tetragonal LaHfGa (P4/nmm) by r2SCAN meta-GGA => Hf–Ga nearest-neighbor distance 2.85 angstrom, La–Ga nearest-neighbor distance 3.28 angstrom
trigonal Pb2SICl (P3m1) by r2SCAN+rVV10 => Pb–S nearest-neighbor distance 2.72 angstrom, Pb–Cl nearest-neighbor distance 2.85 angstrom, Pb–I nearest-neighbor distance 3.53 angstrom
orthorhombic Rb2LiSb (Cmcm) by r2SCAN+rVV10 => Li–Sb nearest-neighbor distance 2.68 angstrom, distance between nearest rubidium atoms 3.67 angstrom
triclinic C22H18N2O4 (P-1) by r2SCAN+rVV10 => H–O nearest-neighbor distance 1.06 angstrom, C–H nearest-neighbor distance 1.08 angstrom, C–O nearest-neighbor distance 1.23 angstrom, C–N nearest-neighbor distance 1.32 angstrom, distance between nearest carbon atoms 1.33 angstrom
orthorhombic Mg2ZnIn (Pmmm) by r2SCAN meta-GGA => distance between nearest magnesium atoms 2.93 angstrom, Mg–Zn nearest-neighbor distance 2.97 angstrom, Mg–In nearest-neighbor distance 3.07 angstrom
monoclinic Ba6PtAs2N (P21/c) by r2SCAN+rVV10 => Ba–N nearest-neighbor distance 2.72 angstrom, Ba–Pt nearest-neighbor distance 3.08 angstrom, Ba–As nearest-neighbor distance 3.27 angstrom
rhombohedral BaScSe2 (R-3m) by r2SCAN+rVV10 => Sc–Se nearest-neighbor distance 2.78 angstrom, Ba–Se nearest-neighbor distance 3.21 angstrom
tetragonal AcSbOSe2 (P4/nmm) by r2SCAN+rVV10 => Ac–O nearest-neighbor distance 2.46 angstrom, Sb–Se nearest-neighbor distance 2.53 angstrom
Sc2Mg2Fe (I4/mmm) by r2SCAN meta-GGA => Sc–Fe nearest-neighbor distance 2.76 angstrom, distance between nearest magnesium atoms 3.11 angstrom
Zr6AlTe2 (P-62m) by r2SCAN meta-GGA => Zr–Al nearest-neighbor distance 2.72 angstrom, Zr–Te nearest-neighbor distance 2.93 angstrom
orthorhombic ordered ZrSI0.5Br0.5 (Pmm2) by r2SCAN+rVV10 => Zr–S nearest-neighbor distance 2.54 angstrom, Zr–Br nearest-neighbor distance 2.74 angstrom, Zr–I nearest-neighbor distance 2.93 angstrom
orthorhombic TiNi6Al6 (Immm) by r2SCAN meta-GGA => distance between nearest nickel atoms 2.42 angstrom, Ni–Al nearest-neighbor distance 2.43 angstrom, Ti–Al nearest-neighbor distance 2.67 angstrom
rhombohedral SrTiF6 (R-3) by r2SCAN meta-GGA => Ti–F nearest-neighbor distance 1.87 angstrom, Sr–F nearest-neighbor distance 2.42 angstrom
Rb2CdSnSe4 (I-42m) by r2SCAN+rVV10 => Sn–Se nearest-neighbor distance 2.55 angstrom, Cd–Se nearest-neighbor distance 2.70 angstrom, Rb–Se nearest-neighbor distance 3.48 angstrom
orthorhombic PtAg (Pmmn) by r2SCAN meta-GGA => distance between nearest silver atoms 2.76 angstrom, distance between nearest platinum atoms 2.76 angstrom
triclinic C20H32O2Si4 (P-1) by r2SCAN+rVV10 => H–C nearest-neighbor distance 1.09 angstrom, distance between nearest carbon atoms 1.39 angstrom, Si–O nearest-neighbor distance 1.64 angstrom
PrNiO3 (Pnma) by r2SCAN+U => Ni–O nearest-neighbor distance 1.94 angstrom, Pr–O nearest-neighbor distance 2.40 angstrom
CoFeAm2O6 (P21/c) by r2SCAN+U => Co–O nearest-neighbor distance 1.93 angstrom, Fe–O nearest-neighbor distance 1.99 angstrom, Am–O nearest-neighbor distance 2.34 angstrom
orthorhombic FeNiPt (Amm2) by r2SCAN meta-GGA => Fe–Ni nearest-neighbor distance 2.51 angstrom, Fe–Pt nearest-neighbor distance 2.58 angstrom, Ni–Pt nearest-neighbor distance 2.59 angstrom
tetragonal Y4GeS3 (I4/mmm) by r2SCAN meta-GGA => Y–Ge nearest-neighbor distance 2.80 angstrom, Y–S nearest-neighbor distance 2.81 angstrom
orthorhombic CsRb2F3 (Immm) by r2SCAN meta-GGA => Rb–F nearest-neighbor distance 2.79 angstrom, Cs–F nearest-neighbor distance 2.89 angstrom
rhombohedral VSb3Se8 (R-3m) by r2SCAN+rVV10 => V–Se nearest-neighbor distance 2.55 angstrom, Sb–Se nearest-neighbor distance 2.72 angstrom
monoclinic Ti2SbS6 (C2/m) by r2SCAN+rVV10 => Ti–S nearest-neighbor distance 2.37 angstrom, Sb–S nearest-neighbor distance 2.55 angstrom
monoclinic Pb2ZnO2Br2 (C2/m) by r2SCAN+rVV10 => Zn–O nearest-neighbor distance 1.88 angstrom, Pb–O nearest-neighbor distance 2.34 angstrom, Zn–Br nearest-neighbor distance 2.84 angstrom
Sr(HF2)2 (Fddd) by r2SCAN meta-GGA => H–F nearest-neighbor distance 1.14 angstrom, Sr–F nearest-neighbor distance 2.50 angstrom
monoclinic LaPd9Zn3 (C2/m) by r2SCAN meta-GGA => Pd–Zn nearest-neighbor distance 2.55 angstrom, La–Pd nearest-neighbor distance 3.11 angstrom
monoclinic In2PuCl6 (P21/c) by r2SCAN+U => Pu–Cl nearest-neighbor distance 2.60 angstrom, In–Cl nearest-neighbor distance 3.12 angstrom
cubic Fr2KAmF6 (Fm-3m) by r2SCAN meta-GGA => Am–F nearest-neighbor distance 2.27 angstrom, K–F nearest-neighbor distance 2.57 angstrom, Fr–F nearest-neighbor distance 3.42 angstrom
monoclinic InHTe (C2/m) by r2SCAN+rVV10 => distance between nearest hydrogen atoms 0.75 angstrom, distance between nearest indium atoms 2.77 angstrom, In–Te nearest-neighbor distance 2.85 angstrom
tetragonal MoMn3Pd12 (P4/mmm) by r2SCAN meta-GGA => Mo–Pd nearest-neighbor distance 2.72 angstrom, distance between nearest palladium atoms 2.72 angstrom, Mn–Pd nearest-neighbor distance 2.73 angstrom
orthorhombic Cu3Sc4Te8 (Imm2) by r2SCAN+rVV10 => Cu–Te nearest-neighbor distance 2.56 angstrom, Cu–Sc nearest-neighbor distance 2.82 angstrom, Sc–Te nearest-neighbor distance 2.87 angstrom
AgCdF6 (P-1) by r2SCAN meta-GGA => Ag–F nearest-neighbor distance 1.93 angstrom, Cd–F nearest-neighbor distance 2.14 angstrom